RhCu2Se4 [P2/m], neutral vacancy on the Se sublattice (V(Se)) (next to 2 Cu, 1 Rh and 1 Se), periodic cell with 28 atoms by GGA-PBEsol => N(E) within ~0.4 eV of E_F 0.430 states/eV per atom